Calculations on EuB$_3$C$_3$ (Pm$\bar{3}$n) with PBE yield a largest atom-resolved magnetic moment of 6.42 μ_B, a spontaneous magnetization of 1.30 T, an absolute DOS spin polarization at E$_F$ of 86 % and a lowest energy among non-FM spin configurations, referenced to FM of 5 meV per magnetic atom.
Calculations on Li(NH3)Cl (Pmn21) with r2SCAN+rVV10 yield a magnetic moment of 0.00 μ_B/atom.